Computed values

When GeSi₅ (space group P2₁/m, #11) is calculated with SevenNet-0 (machine-learned potential), the formation energy is -0.01 eV/atom.
When a neutral vacant Ru site (site 4 of 4) in Nb₃Ru₇Ir₂ (space group P4̄m2, #115) (48-atom cell, from the pure elements) is calculated with PET-OMat-S (machine-learned potential), the formation energy E_f is 2.10 eV.
When a neutral vacant Pt site (site 1 of 4) in Sr₃Pt₈Zn (space group Cm, #8) (36-atom cell, from the pure elements) is calculated with HSE (remark: doubtful: it includes the strain energy of another functional's geometry), the formation energy E_f is 1.60 eV.
When InGaSe₂ (space group P4/mmm, #123) is calculated with optB88-vdW, the bulk modulus B is 54 GPa.
When a neutral vacant Mg site (next to 3 Se and 1 Te) in MgCd₃Se₂Te₂ (space group P3m1, #156) (48-atom cell) is calculated with optPBE-vdW (remark: doubtful: the moment doesn't fit the electron count, so bands are partly filled on this k-mesh), the total spin magnetic moment of the cell is 1.111 μB and the largest on-site spin moment is 0.127 μB.
When Si at the Cu position in copper germanium sulfide (space group Imm2, #44) (25% Si) is calculated with TM, the density of states N(E) averaged over approximately EF ± 0.4 eV is 0.348 states/eV per atom.
When the (001) surface of Nb₄InTe₄Se₄ (space group F4̄3m, #216) (5.5 Å film) is calculated with GGA-PBEsol, the E_surf is 0.38 J m⁻².
When H substituting for O (site 2 of 4) in CuSeO4 (space group P-1) (1 in 24) is calculated with r2SCAN+D4, the calculated maximum gap around the Fermi energy is 1.310 eV and the calculated gap between the highest occupied and lowest unoccupied levels is 1.310 eV.
When CuAu₅Ag₂In₆Sn₂ (space group Fmm2, #42) is calculated with r²SCAN, the average distance from Cu to its 9 nearest neighbors is 2.858 Å.
We ran HSE on the (11-20) surface of Sr2RhZn (space group R3m) (6.5 Å film) and found that its calculated band gap Eg is 0.00 eV.
When tellurium (space group Pm3̄m, #221) is calculated with r²SCAN, the density of states N(E) averaged over approximately EF ± 0.2 eV is 0.563 states/eV per atom and the mean Fermi velocity ⟨vF⟩ is 15.65 10⁵ m/s.
When Tl₃SeF (space group P2₁/m, #11) is calculated with DFT-LDA (remark: doubtful: it includes the strain energy of another functional's geometry), the formation energy is -0.80 eV/atom.
When Bi at the Sb position (site 3 of 3) in Ga₆AlAs₄Sb₃ (space group Cm, #8) (1 in 9) is calculated with r²SCAN, the calculated gap between the highest occupied and lowest unoccupied levels is 0.000 eV.
When a neutral Ga-on-In antisite defect in In₂Ga₄AlSb₇ (space group Imm2, #44) (28-atom cell, from the pure elements) is calculated with GGA-PBEsol, the formation energy E_f is -0.12 eV.
We ran GGA-PBEsol on Sc₃Ru₂Cu (space group P4/mmm, #123) and found that its elastic tensor component C33 is 181.0 GPa, its elastic tensor component C44 is 50.59 GPa, its polycrystalline Poisson's ratio ν (Hill average) is 0.313, its vL (polycrystal) is 5.455 km s⁻¹, its transverse sound velocity vt of the polycrystalline aggregate is 2.844 km s⁻¹ and its Debye temperature from elastic constants is 375.0 K.
We ran GGA-PBEsol on a neutral vacant Al site in Hf₂FePdCu₂Al₂ (space group Pmm2, #25) (32-atom cell) and found that its density of states N(E) averaged over approximately EF ± 0.4 eV is 0.587 states/eV per atom, its total spin magnetic moment of the cell is 0.000 μB and its largest on-site spin moment is 1.285 μB.
When the (101̄0) surface of MoPd₅ (space group P6̄2m, #189) (8.3 Å film) is calculated with r²SCAN, the mean distance to the closest neighbouring atom is 2.690 Å, the film thickness t from the outermost nuclear positions is 6.804 Å and the minimum nearest-neighbour distance is 2.660 Å.
We ran MS-PBEl on F at the N position (6-fold site) in hexagonal ditungsten trinitride (4.17% F) and found that its density of states N(E) averaged over approximately EF ± 0.4 eV is 0.355 states/eV per atom.
We ran PBEsol+DMFT on the (010) surface of Fe2Zr3Si4 (space group C2/m) (5.8 Å film) and found that its highest long-lived on-site d-electron moment in the paramagnetic (PM) phase is 2.037 μB and its highest instantaneous on-site magnetic moment of the d electrons is 2.386 μB.
We ran HSE on the (010) surface of TiSnS₄ (space group P2₁/c, #14) (9.2 Å film) and found that its IP is 5.82 eV.
We ran GGA-PBEsol on the (100) surface of Ti₂Nb₅Mo (space group I4/mmm, #139) (9.1 Å film) and found that its E_vac − EF is 4.60 eV.
We ran MS-PBEl on Pd substituting for Pt in Pt2CuIn4 (space group R-3m) (1 in 8) and found that its density of states N(E) averaged over approximately EF ± 0.4 eV is 0.436 states/eV per atom.
We ran r²SCAN on Hf₄NbC₂N₃ (space group Cm, #8) and found that its minimum nearest-neighbour distance is 2.202 Å.
When O substituting for S (site 1 of 4) in Hf4S4Se3Te (space group P3m1) (1 in 12) is calculated with SevenNet-l3i5 (machine-learned potential) (remark: doubtful: it includes the strain energy of another functional's geometry), the substitution energy is -2.19 eV.
We ran SevenNet-0 (machine-learned potential) on PbVAsO₆ (space group P312, #149) and found that its lowest zone-center optical phonon frequency (negative if imaginary) is 53.53 cm^-1.
When the (100) surface of Ta₆Nb₅ (space group C2/m, #12) (17.6 Å film) is calculated with rev-vdW-DF2, the density of states N(E) averaged over approximately EF ± 0.2 eV is 1.301 states/eV per atom.
When Ca₄MgAg₃ (space group P4/mmm, #123) is calculated with SG4, the density of states N(E) averaged over approximately EF ± 0.4 eV is 0.735 states/eV per atom.
We ran HSE12s on the (010) surface of V₅Si (space group Cmmm, #65) (18.3 Å film) and found that its E_vac − EF is 4.95 eV.
We ran r²SCAN on a neutral Sb-on-Ni antisite defect in LaNiSb₂ (space group P4/nmm, #129) (32-atom cell) and found that its density of states N(E) averaged over approximately EF ± 0.4 eV is 0.535 states/eV per atom.
When W at the Ca position in C14 Laves phase CaCd₂ (1 in 12) is calculated with optB88-vdW, the density of states N(E) averaged over approximately EF ± 0.4 eV is 0.558 states/eV per atom.
When a neutral vacant La site (site 3 of 3) in La₅InAl₄ (space group P4/mmm, #123) (40-atom cell) is calculated with TM, the density of states N(E) averaged over approximately EF ± 0.4 eV is 0.667 states/eV per atom.
We ran rVV10 on a 2D sheet of InSb₂Se (space group R3m, #160) (1 layer) and found that its cleavage energy Ecl is 0.62 J m⁻².